First-principles data

- hydroxylated monoclinic HfO2(-111), with 2.3 terminal OH and 2.3 bridging OH per nm², surface Hf atom (bonded to 6 O, and to O of the adsorbate; 1.8 Å below the adsorbate-free surface's top heavy atom) beside intact adsorbed MeOH, coverage 0.76 per nm²: r2SCAN ΔSCF on r2SCAN+rVV10 geometries (remark: its lab check passed, but had no case like this; less sure for a transition metal in a compound) core-level Hf 4f7/2 binding-energy shift (relative to the substrate's own line) 0.17 eV, initial-state part of the Hf 4f7/2 shift (relative to the substrate's own line) 0.09 eV, final-state (screening) part of the Hf 4f7/2 shift (relative to the substrate's own line) 0.08 eV